Calculated properties

Q: What does vdW-DF-cx give for W substituting for Mo (site 2 of 4) in TaMo7 (R-3m) (1 in 28)?
A: The density of states N(E) averaged over approximately EF ± 0.4 eV is 0.540 states/eV per atom.

Task: estimate the DFT-r2SCAN result for a neutral Pt-site vacancy (V_Pt) in Ga8PtY2 (P4/mmm) (calculated in a cell of 44 atoms).
Answer: density of states N(E) averaged over approximately EF ± 0.4 eV 0.341 states/eV per atom

Q: What does DFT (LDA) give for a neutral H interstitial in La3CuN3 (P4/mmm) (28-atom cell)?
A: The density of states N(E) averaged over approximately EF ± 0.4 eV is 0.201 states/eV per atom.

Q: What does DFT-r2SCAN give for Mo3NbTa2 (P4/mmm)?
A: The density of states N(E) averaged over approximately EF ± 0.4 eV is 0.732 states/eV per atom.

Q: What does DFT-PBEsol give for an In dopant on a Zn site (In_Zn) in ZnNi3Y2Ge4 (P-4m2) (1-in-4 replacement)?
A: The density of states N(E) averaged over approximately EF ± 0.4 eV is 0.395 states/eV per atom.

Task: estimate the DFT-PBEsol result for neutral interstitial Ge (Ge_i) in Pd6BaGe4 (P-6m2) (calculated in a cell of 33 atoms).
Answer: density of states N(E) averaged over approximately EF ± 0.4 eV 0.423 states/eV per atom

Q: What does DFT-HSE06 give for V substituting for Sc in Sc2C (P-3m1) (1 in 18)?
A: The density of states N(E) averaged over approximately EF ± 0.4 eV is 0.629 states/eV per atom.

Task: estimate the GFN1-xTB (tight binding) result for an As dopant on a S site (As_S) (next to 3 Pt) in Pt2ZrS2Se4 (P3m1) (12.5% As substitution) (remark: doubtful: it relaxed to a cell whose proportions differ from the given one's by over 8%).
Answer: density of states N(E) averaged over approximately EF ± 0.4 eV 0.701 states/eV per atom

Q: What does DFT-HSE06 give for a W dopant on a Si site (W_Si) (4-fold site) in Pt2Si3 (P6_3/mmc) (1-in-18 replacement)?
A: The density of states N(E) averaged over approximately EF ± 0.4 eV is 0.249 states/eV per atom.

Q: What does DFT-r2SCAN give for a neutral Si-site vacancy (V_Si) in CuZrSiP (P4/nmm) (calculated in a cell of 32 atoms) (remark: doubtful)?
A: The density of states N(E) averaged over approximately EF ± 0.4 eV is 0.209 states/eV per atom.

Q: What does DFT-PBEsol give for a neutral Nb-on-Ir antisite (Nb_Ir) in ordered Ta0.5Nb2.5Ir (P-4m2) (calculated in a cell of 32 atoms)?
A: The density of states N(E) averaged over approximately EF ± 0.4 eV is 0.746 states/eV per atom.

Q: What does DFT-r2SCAN give for a neutral Ba-on-Sr antisite (Ba_Sr) in ordered Ba0.5Sr0.25Ca0.25 (P4mm) (calculated in a cell of 32 atoms)?
A: The density of states N(E) averaged over approximately EF ± 0.4 eV is 1.337 states/eV per atom.